Task: estimate the LAK on r2SCAN geometries result for an O atom (bonded to 1 In, 1 Ga and 1 Zn; 3.76 Å from the defect) at an O vacancy (charge +2; the missing O was bonded to 1 In and 2 Zn; nearest metals Zn at 2.6 Å, Zn at 2.7 Å, In at 3.1 Å, Zn at 3.5 Å and Ga at 3.6 Å) in a-InGaZnO$_4$ (cooling rate 270 K/ps) (remark: such values missed their lab check; a learned potential made the glass; includes a lasting rearrangement of the glass).
Answer: C_Q (e²qQ/h) of ¹⁷O 3.42 MHz